Computed values

formula, system, method, remark, C_Q (e²qQ/h) of ¹⁷O [MHz], ηQ
amorphous InGaZnO4 (cooled at 270 K/ps), "O atom (bonded to 1 In, 2 Ga and 1 Zn; to 1 In, 1 Ga and 1 Zn without the defect; 2.71 Å from the defect) at an O vacancy holding two H (charge 0; as two H on metals; the missing O was bonded to 1 In, 1 Ga and 2 Zn; nearest metals Ga at 1.9 Å, Zn at 2.1 Å, Zn at 3.1 Å, In at 3.3 Å and In at 3.4 Å)", r2SCAN, such values missed their lab check; a learned potential made the glass; includes a lasting rearrangement of the glass, 3.10, 0.81